First-principles data

According to optB86b-vdW, a bilayer of H-MoSTe (Te-Mo-S from the bottom) on H-MoSTe (S-Mo-Te from the bottom) in AbA BcB stacking (sites lettered from the bottom, anions in capitals) (remark: not checked against measurements) has a potential step (top vacuum minus bottom vacuum) of -20.4 mV, a wavenumber of the rigid-layer shear mode of 16.0 cm-1, an interlayer breathing frequency ωLB in the rigid-layer model of 27.5 cm-1, a valence band splitting at the K point (top two bands) of 36 meV and a ⟨φ⟩_top − ⟨φ⟩_bottom (layer averages of the electrostatic potential at the atoms) of -15.7 mV. At the HSE06-D3(BJ) on r2SCAN+rVV10 geometries level, a bilayer of BiTeI (Te-Bi-I from the bottom) in AbC AcB stacking (registry given bottom first, anions in caps) (remark: not checked against measurements) shows a potential step (top vacuum minus bottom vacuum) of -896.0 mV. At the optB86b-vdW level, a two-layer ZrSSe on ZrS2 heterostructure in the AbC BaC stacking, with S-Zr-Se sequence from the bottom in the top layer (stacking listed bottom to top, anions in uppercase, layers strained to a common in-plane lattice constant) (remark: not checked against measurements) shows a potential step (top vacuum minus bottom vacuum) of -42.6 mV, a wavenumber of the rigid-layer shear mode of 15.6 cm-1 and an interlayer breathing frequency ωLB in the rigid-layer model of 37.3 cm-1. According to rev-vdW-DF2, a parallel bilayer of CdI2-type ZnBr2 on ZrS2, strained to a common lattice, AbC BcA stacked (stacking listed bottom to top, anions in uppercase, layers strained to a common in-plane lattice constant) (remark: not checked against measurements) has a potential step (top vacuum minus bottom vacuum) of 58.2 mV, a wavenumber of the rigid-layer shear mode of 12.9 cm-1 and an interlayer breathing frequency ωLB in the rigid-layer model of 33.6 cm-1.